Computed values

We ran DFT-PBEsol on LaPtBiO₆ [P312] and found that its K0 is 132 GPa.
When Sn₃Ge₃SeSTe₄ [Cm] is calculated with DFT (r2SCAN), the K0 is 29 GPa.
We ran PET-OMAD-S (machine-learned potential) on ZnAl2SnP4 [I-42m] and found that its K0 is 77 GPa.
We ran MACE-MPA-0 (machine-learned potential) on La₂LuY₃Bi₆ [C2/m] and found that its K0 is 50 GPa.
When Sr₂Ir₂ZnCd₃ [Pm] is calculated with DFT-PBEsol, the K0 is 57 GPa.
When Mg₂ZnC₃N₆ [C2/m] is calculated with DFT-PBEsol (remark: doubtful: it relaxed to a cell whose proportions differ from the given one's by over 8%), the K0 is 110 GPa.
We ran MACE-MPA-0+D3(BJ) (machine-learned potential) on AgZn₂I₅ [P1] and found that its K0 is 12 GPa.
We ran PET-OMAD-S (machine-learned potential) on antiperovskite Sr3NSb [Pm-3m] and found that its K0 is 50 GPa.
When In₃Al₂Bi₂ [C2/m] is calculated with DFT-PBEsol, the K0 is 52 GPa.
When Mn₅Pt [Cmmm] is calculated with PET-OMat-S (machine-learned potential), the K0 is 91 GPa.
When Pb2Si3C4Ge [I-4m2] is calculated with DFT-PBEsol, the K0 is 131 GPa.
We ran PET-OMAD-S (machine-learned potential) on B₃PAsSb [P3m1] and found that its K0 is 130 GPa.
We ran PET-MAD-S 1.6 (machine-learned potential) on PdGa₂ [I4/mcm] and found that its K0 is 103 GPa.
When KPS2 [P-3m1] is calculated with PET-OMat-S+D3(BJ) (machine-learned potential), the K0 is 51 GPa.
We ran HSE06+D3(BJ) on LiSbS₂ [Pnma] and found that its K0 is 43 GPa.
We ran DFT-PBEsol on Ca₂Bi₂O₇ [C2/m] and found that its K0 is 70 GPa.
When BaMgPH [P3m1] is calculated with PET-OMat-S (machine-learned potential), the K0 is 39 GPa.
We ran MACE-MPA-0 (machine-learned potential) on PdNiAgIn2 [P3m1] and found that its K0 is 87 GPa.
We ran PET-OMat-S (machine-learned potential) on BaSrAlTaO₆ [F4̄3m] and found that its K0 is 164 GPa.
We ran optB88-vdW on TiMnRhSi [F4̄3m] and found that its K0 is 221 GPa.
We ran PET-OMAD-S (machine-learned potential) on AgCu₂Al [P4/mmm] and found that its K0 is 126 GPa.
We ran MACE-MPA-0 (machine-learned potential) on Hf4AuZn [Cmmm] and found that its K0 is 123 GPa.
When Ti2Si2TeSe [P4mm] is calculated with PET-MAD-S 1.6 (machine-learned potential) (remark: doubtful: it relaxed to a cell whose proportions differ from the given one's by over 8%), the K0 is 49 GPa.
When Lu₃AsS₂ [P3̄m1] is calculated with DFT-PBEsol, the K0 is 101 GPa.